Computed values

According to HSEsol, Li2CdGeO4 (space group I-42m) has a formation energy of -1.86 eV atom⁻¹. At the r2SCAN level, Ba₇Ca₁₆BeBr₄₈ (barium calcium beryllium bromide) (space group P31m) shows a formation energy of -2.29 eV atom⁻¹. According to r2SCAN, Co₃PtN (cobalt platinum nitride) (space group Cmcm) has a formation energy of 0.12 eV atom⁻¹. At the PBE0 level, La₃YO₆ (lanthanum yttrium oxide) (space group Ibca) shows a formation energy of -3.59 eV atom⁻¹. At the r2SCAN level, Pd₈Be intermetallic (space group Fm-3m) shows a formation energy of -0.04 eV atom⁻¹. At the r2SCAN level, Ca2MgIr2 (space group P4/mbm) shows a formation energy of -0.33 eV atom⁻¹. According to r2SCAN, Ti₂PtZnLi₂O₈ (space group P2₁2₁2₁) has a formation energy of -2.32 eV atom⁻¹. According to r2SCAN+rVV10, CH₃NH₃TlGe₂Cl₆ (space group P1) has a formation energy of -0.75 eV atom⁻¹. At the r2SCAN level, Si3As4O12 (space group I-43d) shows a formation energy of -2.05 eV atom⁻¹. At the r2SCAN level, K₃BiSe₄ (potassium bismuth selenide) (space group Pnma) shows a formation energy of -0.92 eV atom⁻¹. At the r2SCAN level, TiB₄ (titanium boride) (space group R-3m) shows a formation energy of -0.26 eV atom⁻¹. According to HSE06, Rb₃NbO₄ (rubidium niobium oxide) (space group P2₁3) has a formation energy of -2.19 eV atom⁻¹.